Simulation summary

bare Ti(0001), surface Ti atom (bonded to 9 Ti, and to O of the adsorbate; level with the adsorbate-free surface's top heavy atom; one of 2 alike) beside the adsorbed product of the step H2O → OH* + H* (H2O dissociates at a bond to H), coverage 0.84 per nm²
functional: r2SCAN+rVV10
remark: the product may have lower forms
d_min(Ti–Ti): 2.78 Å
maximum bond distance r_max(Ti–Ti): 2.98 Å
surface–adsorbate Ti–O bond length: 2.09 Å